Calculated properties

When the 102 O atoms in In-Ga-Zn oxide (amorphous, 4:1:1 metal atomic ratio) (pristine structure from quench run 3) is calculated with r²SCAN with semicore states (remark: such values missed their lab check; a learned potential made the glass), the mean size of the quadrupole coupling C_Q of ¹⁷O (over all) is 3.24 MHz, the mean size of the quadrupole coupling C_Q of ¹⁷O (over the 34 bonded to 3 metals) is 4.75 MHz and the mean size of the quadrupole coupling C_Q of ¹⁷O (over the 67 bonded to 4 metals) is 2.51 MHz. When the CH3NH2* fragmentation step giving CH3* + NH2* on an Ru(0001) slab is calculated with harmonic transition-state theory on rev-vdW-DF2 (remark: this method missed its lab check on barriers), the log10 of the forward rate constant in s⁻¹ (200 °C) is -6.5, the log10 of the forward rate constant in s⁻¹ (300 °C) is -3.0, the log10 of the forward rate constant in s⁻¹ (400 °C) is -0.5, the log10 of the backward rate constant in s⁻¹ (300 °C, per site at unit coverages) is -7.7 and the log10 of the reaction probability per collision from the gas (300 °C) is -8.2. When ion-pair production in the gas phase (e + NiOCl → NiCl⁺ + O⁻ + e) is calculated with r²SCAN-D4//ωB97X-D3(BJ) (remark: not checked against measurements), the thermochemical threshold energy at 0 K is 11.59 eV. When the gas-phase reaction Al(CH2CHCH2)Cl2 → AlHCl2 + CH2CCH2 is calculated with r²SCAN-D4//PBE0-D3(BJ) (remark: the same calculation in ωB97M-V missed its lab check on main-group barriers; a bond opens before this saddle, over an unknown barrier), the activation enthalpy at 298 K (one step) is 175.1 kJ/mol. We ran optB86b-vdW on r²SCAN geometries on Ta migration by the interstitial mechanism in MoSi2 in I4/mmm (remark: not checked against measurements; may not be converged with the cell's size) and found that its solution energy at the highest saddle (against bulk Ta) is 8.56 eV. When the Ta_{C} defect in 4H-SiC (site 2a, first shell 4 × Si at 1.89 Å on average, in the dopant's best-case growth limit, with Ta at -0.98 eV and C at -0.39 eV versus their elemental reference phases) is calculated with r²SCAN with HSE06 band edges + a polaron self-interaction correction (remark: not converged with the cell's size; not checked against measurements), the formation energy with Fermi level at valence band top (charge 0) is 10.13 eV. We ran transition-state theory on r²SCAN+rVV10 with PBEsol's prefactor on one adsorbed Rh atom at an A-type step (square microfacet) of Rh(111) with an alternating Rh–Co step edge (remark: this method missed its lab check on barriers; the added element's arrangement is assumed) and found that its rate per path of descending the step by a hop (25 °C) is 0.94 s⁻¹, its rate per path of descending the step by a hop (100 °C) is 280 s⁻¹, its rate per path of descending the step by a hop (250 °C) is 180000 s⁻¹ and its rate per path of descending the step by a hop (400 °C) is 6.6e+06 s⁻¹. We ran HSE06 + one-dimensional multiphonon theory on C on O's site in monoclinic HfO2 in P21/c (on the O site with 3 Hf neighbours at a mean 2.08 Å, net spin 1 μB at charge +3 and 0 μB at charge +2) (remark: it has rearranged away from the named sites; one charge is never the lowest (negative U); the spin is unsure; other routes probably dominate; such values missed their lab check badly, and real capture can be far faster) and found that its direct multiphonon capture cross-section at 300 K (electron capture at charge +3) is 9.1e-20 cm², its direct multiphonon capture cross-section at 150 K (electron capture at charge +3) is 2.5e-20 cm², its direct multiphonon capture cross-section at 450 K (electron capture at charge +3) is 5.2e-19 cm², its direct multiphonon capture coefficient at 300 K (electron capture at charge +3) is 8.6e-13 cm³/s and its activation energy of the capture cross-section near 300 K (electron capture at charge +3) is 0.09 eV. When wurtzite-type AlN with magnesium substituted on 33.3% and tantalum on 16.7% of the cation sites (no applied stress, one SQS realization with cell contents Al24Mg16Ta8N48, uniformly poled (one domain)) is calculated with r²SCAN+rVV10 (remark: this method missed its lab check; uncertain, as one strain is very soft), the piezoelectric constant d31 is -13.0 pm/V and the piezoelectric constant d15 is -2.0 pm/V. When the gas-phase dissociative ionization e⁻ + AsCl2(NHtBu) → AsCl(NHtBu) + Cl⁺ + 2 e⁻ is calculated with r²SCAN-D4//ωB97X-D3(BJ) (remark: not checked against measurements), the thermochemical threshold energy at 0 K is 16.36 eV. We ran GGA-PBEsol on the monoclinic polymorph of ZrO2 (space group P21/c) (pinned to the (111) surface mesh of the polar phase at 0% biaxial strain, own lowest-energy film orientation) (remark: not checked against measurements; the monoclinic phase is strongly distorted) and found that its mean static permittivity (at fixed strain) is 26.3, its static permittivity normal to the film (at fixed strain, with its long axis at about 55° to the film's normal, its twofold axis at about 55° to the film's normal and the normal within its acute angle) is 23.2, its mean optical permittivity is 5.30, its lowest principal static permittivity (at fixed strain) is 17.9, its middle principal static permittivity (at fixed strain) is 25.1 and its highest principal static permittivity (at fixed strain) is 35.8. When an O atom (in O2; bonded to O, and to Si of the surface; one of 2 alike) of reacted O2 (inserted into a surface Si-Si bond) on Si0.5Ge0.5(100)-(2×1) slab whose dimer atoms each carry one H (θ = 0.82 nm⁻²) is calculated with PBEsol ΔSCF on r²SCAN+rVV10 geometries (remark: not checked against measurements; one random arrangement of the alloy; other products may be lower; less sure, as electrons probably drifted into a level that the hole pulls down), the core-level O 1s binding-energy shift (relative to O bonded to 2 H in gaseous H2O) is -3.59 eV.